Task: estimate the ωB97X-D3(BJ) result for the gas-phase oxidative addition Pt(PF3)3 + CH3CH2I → Pt(C2H5)I(PF3)3 (remark: the path may end in a higher isomer of the product).
Answer: interatomic distance of the former C–I bond in the product 4.81 Å, BO_Mayer(C–I) of the broken bond in the product 0.16, new Pt–C bond length in the product 2.12 Å, Mayer bond index for the Pt-C bond formed in the product 0.84, new Pt–I bond length in the product 2.69 Å and Mayer bond index for the Pt-I bond formed in the product 0.58